DFT results

Bi2ZnO4 [C2/m] was studied in r²SCAN+rVV10, where its volume equals 14.8 Å³ per atom. Y2PdZn4Ga3 [P-4m2] was studied in r2SCAN, where its volume equals 17.9 Å³ per atom. Mg2MnO4 [P4_122] was studied in r²SCAN+U, where its volume equals 10.2 Å³ per atom. Within r2SCAN, Hf2NiAg3 [P4mm] is found to have a volume of 17.3 Å³ per atom. Li2BeGeS4 [I-4] was studied in r2SCAN, where its volume equals 18.4 Å³ per atom. Within r2SCAN, NaLi4Cu3F12 [Im-3] is found to have a volume of 9.9 Å³ per atom. Sr2Pt3Al5 [Ibam] was studied in r2SCAN, where its volume equals 19.8 Å³ per atom. Within r²SCAN+rVV10, CaSb3 [C2/m] is found to have a volume of 29.9 Å³ per atom. LaCeBe26 [F432] was studied in r2SCAN, where its volume equals 9.9 Å³ per atom. stannous metaphosphate (SnP2O6) [Cc] was studied in r2SCAN, where its volume equals 17.0 Å³ per atom. TiCoRhGa [F-43m] was studied in r2SCAN, where its volume equals 13.3 Å³ per atom. Within r2SCAN, Rb2UPuO6 [Fm-3m] is found to have a volume of 16.3 Å³ per atom. LiNpTi2O8 [C2/m] was studied in r2SCAN, where its volume equals 11.5 Å³ per atom. SmNiIn [P-62m] was studied in r2SCAN, where its volume equals 20.8 Å³ per atom. RbYCoCl6 [C2] was studied in r²SCAN+U+rVV10, where its volume equals 30.0 Å³ per atom. Within r2SCAN, Ba6Pt3Bi [P21/m] is found to have a volume of 39.0 Å³ per atom. Within r2SCAN, MgTiPtGa [F-43m] is found to have a volume of 15.9 Å³ per atom. Within r2SCAN, Mg2Pd4Pt3 [C2/m] is found to have a volume of 15.2 Å³ per atom. Hf2ZrAg [P4/mmm] was studied in r2SCAN, where its volume equals 21.1 Å³ per atom. Within r2SCAN, Li4OCl2 [I4/mmm] is found to have a volume of 13.2 Å³ per atom. Within r²SCAN+rVV10, C13H13NO3S [P2_1] is found to have a volume of 9.6 Å³ per atom. Within r2SCAN, Ca2LaCu2Al7 [R-3m] is found to have a volume of 19.4 Å³ per atom. Mn3VSe8 [R-3m] was studied in r²SCAN+rVV10, where its volume equals 21.4 Å³ per atom. BiSn4TeSe2 [P2/m] was studied in r²SCAN+rVV10, where its volume equals 28.8 Å³ per atom. Within r2SCAN, Sr2Pt4AuGe3 [P-4m2] is found to have a volume of 20.2 Å³ per atom. Within r2SCAN, Ca3Au3Zn [C2/m] is found to have a volume of 23.8 Å³ per atom. Within r²SCAN+rVV10, C11H7Br2N5O6 [P-1] is found to have a volume of 11.5 Å³ per atom. Ge2Ta2O7 [Cmc2_1] was studied in r2SCAN, where its volume equals 13.2 Å³ per atom. Within r2SCAN, HfZrInC [P-6m2] is found to have a volume of 18.0 Å³ per atom. manganese(III) orthophosphate (MnPO4) [C2/c] was studied in r²SCAN+U, where its volume equals 11.6 Å³ per atom. Tl2Ag2F7 [Cmmm] was studied in r2SCAN, where its volume equals 15.2 Å³ per atom. Within r²SCAN+rVV10, Bi2ZnSe4 [C2/m] is found to have a volume of 26.1 Å³ per atom.